Calculated properties

Ru(PF2)(PF3)(a) → Ru(PF3)(a) + PF2(a) on the ruthenium (0001) surface
functional: rev-vdW-DF2
remark: this method missed its lab check
ETS − EIS, with the adsorbed reactant as initial state: 0.78 eV

the reaction Mo(CH2CHCH2)(CO)* → Mo(CH2CHCH2)* + CO* on Mo(111)
functional: r2SCAN+rVV10//rev-vdW-DF2
remark: the same calculation in rev-vdW-DF2 missed its lab check; the saddle has no imaginary mode on a rigid slab
ETS − EIS, with the adsorbed reactant as initial state: 0.03 eV